Computed values

[PET-MAD-S 1.6 (machine-learned potential)] Nb4ZnSnC2 (space group P-6m2): elastic constant C44 = 94.73 GPa, Poisson's ratio (Hill average) = 0.290, longitudinal speed of sound in a polycrystal = 5.449 km/s, transverse speed of sound in a polycrystal = 2.961 km/s, elastic Debye temperature = 398.0 K